{"formula": "MgFeTi2O6", "sg": "R3", "xc": "GGA-PBE", "maximum local magnetic moment [μB]": 3.27, "magnetization [T]": 0.44, "Fermi-level spin polarization magnitude [%]": 100, "FM stabilisation energy against the most favourable competing order [meV per magnetic atom]": 5}
{"formula": "manganese oxyhydroxide", "sg": "Pmn2_1, orthorhombic", "xc": "r2SCAN+rVV10", "enthalpy of formation [eV atom⁻¹]": -1.75, "experimental value": "MnO(OH) (monoclinic, P21/c): formation enthalpy = -1.5 eV/atom (298 K)"}
{"formula": "aluminum iodide", "sg": "C2/m, monoclinic", "xc": "r2SCAN+D4", "magnetization M [μB/atom]": 0.00}
{"formula": "Br6Cs2NaW", "sg": "Fm-3m, cubic", "xc": "r2SCAN+U", "magnetization M [μB/atom]": 0.00}
{"formula": "Br5CoCs6Se2", "sg": "I-4m2, tetragonal", "xc": "r2SCAN meta-GGA", "average volume per atom [Å^3/atom]": 36.4}
{"formula": "Hf2InZr2", "sg": "Cmmm, orthorhombic", "xc": "r2SCAN meta-GGA", "K_0 [GPa]": 102}
{"formula": "AlO6PaSr2", "sg": "I4/m, tetragonal", "xc": "r2SCAN meta-GGA", "mass density [g cm⁻³]": 6.60, "cohesive energy [eV atom⁻¹]": 6.53}
{"formula": "Ni4SnAsP2", "sg": "Pmn21", "xc": "r2SCAN meta-GGA", "enthalpy of formation [eV atom⁻¹]": -0.39}
{"formula": "Cs2LiNbS4", "sg": "Fddd", "xc": "GGA-PBE", "magnetization M [μB/atom]": 0.00}
{"formula": "OSbTh", "sg": "C2/m, monoclinic", "xc": "r2SCAN meta-GGA", "mass density [g cm⁻³]": 9.33, "cohesive energy [eV atom⁻¹]": 6.19, "N(E_F) [per eV per atom]": 0.04}
{"formula": "As4CaRh6", "sg": "P-6m2, hexagonal", "xc": "GGA-PBE", "mass density [g cm⁻³]": 9.11, "energy above the convex hull of competing phases [meV/atom]": -44, "cohesive energy [eV atom⁻¹]": 5.02, "N(E_F) [per eV per atom]": 0.51}
{"formula": "AcS2SeY", "sg": "Pnma, orthorhombic", "xc": "HSE06 hybrid DFT", "computed band-gap energy [eV]": 1.64}